In3P2As (P3m1), neutral In-on-P antisite (site 2 of 2), 24-atom supercell, referenced to the pure elements by PBE (remark: doubtful: it includes the strain energy of another functional's geometry) -> ΔEf 2.68 eV
TaWS3Se (P3m1) by r2SCAN -> DOS near EF (about ±0.4 eV) 0.322 states/eV per atom
Ca2Au2Pb (P4/mbm), (100) surface, t_film = 7.9 Å by PBEsol+D3(BJ) -> calculated band gap 0.00 eV
Y2Sc2InN5 (I4/mmm), (110) surface, t_film = 4.8 Å by LDA (remark: doubtful: it includes the strain energy of another functional's geometry) -> surface energy per unit area 1.22 J/m²